First-principles data

When rhombohedral CsYIn2I6 (R3) is calculated with evGW0@r2SCAN, the theoretical energy gap is 4.09 eV.
We ran HSE06 on Sn3GeSe4 (Pm) and found that its theoretical energy gap is 0.95 eV.
We ran optB88-vdW on MnFe2Co3 (P2/m) and found that its theoretical energy gap is 0.00 eV.
We ran HSE06 on cubic Si3Sb4 (Fd-3m) and found that its theoretical energy gap is 0.00 eV.
When monoclinic SnTaNbS5O (Cm) is calculated with mTASK, the theoretical energy gap is 0.47 eV.
We ran HSE06 on cubic Ga4SbAs3 (P-43m) and found that its theoretical energy gap is 0.79 eV. When GaAs0.75Sb0.25 (alloy, F-43m) is measured, the band gap is 1.08 eV (film, 300 K, photoemission).
When tetragonal LaMo2Ga2C (P4/mmm) (at the lattice parameters of LaMo2Si2C) is calculated with LDA (VWN), the theoretical energy gap is 0.00 eV.
We ran optB88-vdW on orthorhombic Ga2AlB2N5 (Imm2) and found that its theoretical energy gap is 3.03 eV.
We ran vdW-DF3-opt1 on orthorhombic ScInN2 (Pmmn) (-3% uniaxial deformation along [001]) and found that its theoretical energy gap is 1.77 eV.
When tetragonal CuAgIn2S4 (I-4) is calculated with HSE06, the theoretical energy gap is 1.27 eV.
We ran HSE06 on Mo2SSeTe2 (R3m) (-1.2% biaxial strain in the (0001) plane) and found that its theoretical energy gap is 1.04 eV.
When monoclinic HgBeZn2S2Se2 (P2) is calculated with MGGAC, the theoretical energy gap is 2.22 eV.